DFT results

cubic ordered Sr<sub>0.25</sub>Ca<sub>0.75</sub>O (No. 221) was studied in PBEsol+D3, where its shear modulus (Hill average) equals 76.35 GPa, its Young's modulus (Hill average) equals 186.4 GPa, its elastic constant C11 equals 230.0 GPa, its elastic constant C12 equals 51.68 GPa and its elastic constant C44 equals 68.83 GPa.

monoclinic Ni<sub>3</sub>Ag<sub>7</sub> (No. 12) was studied in PET-OMat-S (machine-learned potential), where its shear modulus (Hill average) equals 31.76 GPa, its Young's modulus (Hill average) equals 86.82 GPa, its Poisson's ratio (Hill average) equals 0.367, its longitudinal speed of sound in a polycrystal equals 3.905 km/s, its transverse speed of sound in a polycrystal equals 1.790 km/s and its elastic Debye temperature equals 240.4 K.

tetragonal Ba<sub>5</sub>Hf<sub>4</sub>Se<sub>13</sub> (No. 139) was studied in MACE-MPA-0 (machine-learned potential), where its shear modulus (Hill average) equals 24.31 GPa, its Young's modulus (Hill average) equals 63.00 GPa, its elastic constant C11 equals 99.39 GPa, its elastic constant C12 equals 26.83 GPa, its elastic constant C13 equals 29.80 GPa and its elastic constant C33 equals 91.15 GPa.

tetragonal Cu<sub>2</sub>CrSiSe<sub>4</sub> (No. 121) was studied in PET-OMat-S (machine-learned potential), where its shear modulus (Hill average) equals 18.53 GPa, its Young's modulus (Hill average) equals 50.41 GPa, its elastic constant C11 equals 79.75 GPa, its elastic constant C12 equals 55.02 GPa, its elastic constant C13 equals 52.56 GPa and its elastic constant C33 equals 66.87 GPa.

Pb2ZrTiO6 (Fm-3m) was studied in MACE-MPA-0+D3(BJ) (machine-learned potential), where its shear modulus (Hill average) equals 20.17 GPa, its Young's modulus (Hill average) equals 58.25 GPa, its elastic constant C11 equals 297.7 GPa, its elastic constant C12 equals 109.4 GPa, its elastic constant C44 equals 1.19 GPa and its Poisson's ratio (Hill average) equals 0.444. Measurements on PbZr0.5Ti0.5O3 (alloy) find a shear modulus of 30 GPa (ceramic, sample possibly porous).

Within SevenNet-0 (machine-learned potential), triclinic BaPb (No. 2) is found to have a shear modulus (Hill average) of 8.57 GPa, a Young's modulus (Hill average) of 22.61 GPa, a Poisson's ratio (Hill average) of 0.319, a longitudinal speed of sound in a polycrystal of 2.154 km/s, a transverse speed of sound in a polycrystal of 1.110 km/s and an elastic Debye temperature of 107.2 K.

orthorhombic ordered Sn<sub>0.3</sub>Ge<sub>0.4</sub>Si<sub>0.3</sub> (No. 44) was studied in SevenNet-0 (machine-learned potential), where its shear modulus (Hill average) equals 15.24 GPa, its Young's modulus (Hill average) equals 41.72 GPa, its Poisson's ratio (Hill average) equals 0.368, its Vickers hardness (empirical estimate) equals 2.302 GPa, its longitudinal speed of sound in a polycrystal equals 3.960 km/s and its transverse speed of sound in a polycrystal equals 1.807 km/s.

Within PET-OMat-S (machine-learned potential), tetragonal Y<sub>2</sub>CoIn<sub>8</sub> (No. 123) is found to have a shear modulus (Hill average) of 28.13 GPa, a Young's modulus (Hill average) of 72.67 GPa, an elastic constant C11 of 93.11 GPa, an elastic constant C12 of 37.28 GPa, an elastic constant C13 of 41.44 GPa and an elastic constant C33 of 96.79 GPa.

triclinic Sb<sub>4</sub>As<sub>2</sub>SeS<sub>2</sub> (No. 2) (P-1 order) was studied in PET-OMAD-S (machine-learned potential), where its shear modulus (Hill average) equals 12.01 GPa, its Young's modulus (Hill average) equals 29.95 GPa, its highest zone-centre vibration of the computed cell equals 252.2 cm⁻¹, its energy relative to the C2/m order equals 0.237 meV/atom, its Poisson's ratio (Hill average) equals 0.247 and its longitudinal speed of sound in a polycrystal equals 2.547 km/s.

trigonal CrCdO<sub>6</sub>I (No. 163) was studied in PET-OMat-S (machine-learned potential), where its shear modulus (Hill average) equals 48.03 GPa, its Young's modulus (Hill average) equals 125.4 GPa, its highest zone-centre vibration of the computed cell equals 678.9 cm⁻¹, its energy relative to the P312 order equals -2.170 meV/atom, its Poisson's ratio (Hill average) equals 0.305 and its longitudinal speed of sound in a polycrystal equals 5.518 km/s.

orthorhombic cobalt digermanide (CoGe<sub>2</sub>) (No. 64) was studied in PET-OMat-S (machine-learned potential), where its shear modulus (Hill average) equals 55.99 GPa, its Young's modulus (Hill average) equals 145.8 GPa, its Poisson's ratio (Hill average) equals 0.302, its longitudinal speed of sound in a polycrystal equals 5.063 km/s, its transverse speed of sound in a polycrystal equals 2.695 km/s and its elastic Debye temperature equals 366.3 K.

Within CHGNet 0.3.0 (machine-learned potential), trigonal LaNiO<sub>6</sub>Br (No. 149) (on the lattice of LaNiO6I) is found to have a shear modulus (Hill average) of 30.40 GPa, a Young's modulus (Hill average) of 80.96 GPa, an elastic constant C11 of 128.8 GPa, an elastic constant C12 of 64.50 GPa, an elastic constant C13 of 52.95 GPa and an elastic constant C33 of 124.4 GPa.

monoclinic LaYTa<sub>2</sub>O<sub>8</sub> (No. 5) was studied in MACE-MPA-0 (machine-learned potential), where its shear modulus (Hill average) equals 61.18 GPa, its Young's modulus (Hill average) equals 159.9 GPa, its Poisson's ratio (Hill average) equals 0.307, its longitudinal speed of sound in a polycrystal equals 5.433 km/s, its transverse speed of sound in a polycrystal equals 2.867 km/s and its elastic Debye temperature equals 402.3 K.

tetragonal CaIn<sub>2</sub>Bi (No. 123) was studied in PET-MAD-S 1.6 (machine-learned potential), where its shear modulus (Hill average) equals 15.06 GPa, its Young's modulus (Hill average) equals 39.89 GPa, its elastic constant C11 equals 64.53 GPa, its elastic constant C12 equals 31.33 GPa, its elastic constant C13 equals 24.97 GPa and its elastic constant C33 equals 53.10 GPa.

Within MACE-MPA-0 (machine-learned potential), orthorhombic ordered Mg<sub>0.6</sub>Zn<sub>0.4</sub>Se<sub>0.4</sub>Te<sub>0.6</sub> (No. 44) is found to have a shear modulus (Hill average) of 16.34 GPa, a Young's modulus (Hill average) of 43.47 GPa, a Poisson's ratio (Hill average) of 0.330, a longitudinal speed of sound in a polycrystal of 3.944 km/s, a transverse speed of sound in a polycrystal of 1.986 km/s and an elastic Debye temperature of 213.8 K.

Within SevenNet-0 (machine-learned potential), MnFe2Zn (P4/mmm) is found to have a shear modulus (Hill average) of 65.73 GPa, a Young's modulus (Hill average) of 171.9 GPa, a highest zone-centre vibration of the computed cell of 265.4 cm⁻¹, a Poisson's ratio (Hill average) of 0.308, a longitudinal speed of sound in a polycrystal of 5.369 km/s and a transverse speed of sound in a polycrystal of 2.829 km/s.